Q: What does DFT (r2SCAN) give for a vacancy of Ga next to interstitial H in InGaZnO4 (P2/m) (with its cations ordered, net spin 0 μB at charge 0 and 1 μB at charge -1, in a metastable form at charge 0) (remark: one charge is never the lowest (negative U); a lower electronic state was found; such values missed their lab check)?
A: The emission FWHM at 0 K for electron capture in charge state 0 is 0.34 eV.

Task: estimate the HSE06-D3(BJ)//r2SCAN+rVV10 result for the etch step (*O)3Si(CH3) + H2O(g) → (*O)3Si(OH) + CH4(g) (H2O replacing CH3) on a-SiO$_{2}$ with 4.1 Si-CH$_{3}$ groups/nm² (Si center with bond distances of 1.61, 1.64 and 1.66 Å to O and 1.84 Å to C before reaction, 1.84 Å bond cleaved, 1.45 nm² simulation cell) (remark: may include the release of crowding strain; one patch of a glass that a learned potential made; one site of one small amorphous model).
Answer: calculated HOMO–LUMO gap of the thin slab after the step (including surface states, any gaseous product removed) 6.79 eV, highest occupied orbital energy ε$_{HOMO}$ of the slab relative to E$_{vac}$ (post-step, any volatile product removed) -7.79 eV and bottom of the slab's unoccupied states relative to vacuum at the end of the step, with any evolved gas removed -1.00 eV